A (010) film of Hg2ZnTe3 (about 13 Å thick ({110} on the underlying cubic axes), with S for the outermost Te) was studied in PBEsol, where its EA equals 4.8 eV.
Within LDA, AuAg$_3$(0001) (space group P6$_3$/mmc, No. 194) (film thickness 11.8 Å) (remark: doubtful: it includes the strain energy of another functional's geometry) is found to have a specific surface energy of 1.2 J/m².
InAl$_3$Sb$_4$ (space group Amm2, No. 38) was studied in WC, where its calculated largest E$_g$ near the Fermi energy equals 0.886 eV and its calculated energy separation between the highest filled and lowest empty states equals 0.886 eV.
Within LDA, RhAuPb$_4$(100) (space group I422, No. 97) (film thickness 7.0 Å) (remark: doubtful: the average over energy may be far from the value at the Fermi level itself, and can even change the other way) is found to have an electronic DOS in a window of about ±0.2 eV centered on the Fermi energy of 0.515 states/eV per atom.
Within PBE, cadmium at the aluminum position in CsCl-type IrAl (1 out of 16) (remark: doubtful: it includes the strain energy of another functional's geometry) is found to have a substitutional energy of 2.3 eV.
Within rSCAN, Si$_2$CGe (space group P3m1, No. 156) is found to have an electronic DOS in a window of about ±0.4 eV centered on the Fermi energy of 0.130 states/eV per atom.
Ti$_3$Nb$_3$Bi$_2$ (space group R32, No. 155) was studied in SevenNet-0 (machine-learned potential), where its G$_H$ equals 27.49 GPa, its Young's modulus (Voigt–Reuss–Hill average) equals 76.41 GPa, its elastic stiffness c11 equals 150.5 GPa, its elastic stiffness c12 equals 96.16 GPa, its elastic stiffness c13 equals 99.33 GPa and its elastic stiffness c33 equals 146.7 GPa.
Within rSCAN, carbon at the nitrogen position (next to 3 Hf and 3 Zr) in HfZrTiN$_3$ (space group P3m1, No. 156) (1 out of 12) is found to have an electronic DOS in a window of about ±0.4 eV centered on the Fermi energy of 0.338 states/eV per atom.
Within PBE, TaNbP$_2$(010) (space group Imm2, No. 44) (film thickness 5.0 Å) is found to have a specific surface energy of 2.7 J/m².
Within PBE+D3(BJ), aluminum at the zirconium position in TaZrSe$_4$ (space group C2/c, No. 15) (16.7% Al substitution) is found to have a unit-cell parameter a of 12.09 Å, a unit cell dimension b of 7.174 Å, a c lattice constant of 6.195 Å, an average of the 6 shortest interatomic distances from the doping site of 2.554 Å and a lattice volume change on a per-atom basis of -0.196 %.
When the (110) surface of ZnSe (F-43m) is measured, the surface energy is 0.6 J/m² ((110) face, fracture energy, fracture experiments). zinc blende ZnSe(110) (film thickness 8.0 Å) was studied in PET-OMat-S (machine-learned potential), where its specific surface energy equals 0.3 J/m².
Within LDA, the (100) surface of GeSi5 (space group I-4m2) (5.8 Å film, hydrogen-capped) is found to have an EA of 3.5 eV.
Within HSE06@PBE, a freestanding sheet of SbAsO$_4$ is found to have a calculated energy band gap of 5.1 eV.
Ti$_2$CN(10-10) (space group P-3m1, No. 164) (film thickness 10.4 Å) was studied in PBE, where its specific surface energy equals 2.4 J/m².
HfTiO$_4$(010) (space group P2$_1$/m, No. 11) (film thickness 5.5 Å) was studied in PBE, where its specific surface energy equals 0.9 J/m².
Within PBE, zirconium at the scandium position in rock salt ScN (space group Fm-3m, No. 225) (1 out of 16) is found to have a substitutional energy of -0.3 eV.